Simulation summary

Ag$_{Rh}$ in RhPtGe$_2$ (Pmn2$_1$, #31) (1 in every 8 substituted) was studied in HSE12s, where its DOS within ~0.4 eV of E$_F$ equals 0.202 states/eV per atom.